Simulation summary

compound & system & functional & remark & result \\
\hline
amorphous InGaZnO4 of low density (5.53 g/cm³) & In atom (bonded to 6 O at 2.16 to 2.32 Å), defect-free, quenched sample 2 & LAK on r2SCAN geometries & such values missed their lab check, which had only other elements; a learned potential made the glass & C_Q(¹¹⁵In) 118 MHz \\
atomic O adsorbed on α-cristobalite SiO2(101) with 4.9 single silanols per nm² & coverage 0.61 per nm² & RPA+rSE@PBEsol//r2SCAN+rVV10 & not checked against measurements; at best metastable, as a reacted form is lower in r2SCAN+rVV10; a bond of the surface opens & adsorption energy E_ads (negative = exothermic) -1.10 eV \\